Compound; Symmetry; Case; Theory; Frequency of the lowest Γ-point optical mode (negative values denote imaginary frequencies) [cm^-1]
KCrH3; #221; -; GGA-PBEsol; 181.1
Mg3CdS4; #221; -; PET-OMat-S (machine-learned potential); 72.51
RbYS2; #166; -1% biaxial strain parallel to (11-20); GGA-PBE; 75.22
hcp iridium; #194; at a pressure of 20 GPa; GGA-PBEsol; 142.4
TiGe3O6; #123; -; SevenNet-l3i5 (machine-learned potential); -278.6
Sr2TiMnO6; #123; -; MACE-MPA-0 (machine-learned potential); 10.41
LiH; Fm-3m; -3% uniaxial strain along [110]; r²SCAN; 556.5
Ni2AsSb; #187; at a pressure of 4 GPa; MACE-MPA-0 (machine-learned potential); 130.0
CuSbOSe; #160; -; SevenNet-0 (machine-learned potential); 33.59
PdRu3GeSi3; #6; -; SevenNet-l3i5 (machine-learned potential); 82.23
Ca3ZnO4; #25; -; SevenNet-l3i5 (machine-learned potential); -160.6
TiCo2Al; P4/mmm; -1.6% uniaxial strain along [001]; SevenNet-0 (machine-learned potential); 119.9